DFT results

According to r²SCAN+rVV10, BCl₃ on clean monoclinic ZrO₂(-111) (adsorbed as the whole molecule, 0.75 per square nanometre) has a net Bader charge of the adsorbate of 0.06 e and an adsorption-induced change in vacuum level, ΔE_vac of 0.71 eV.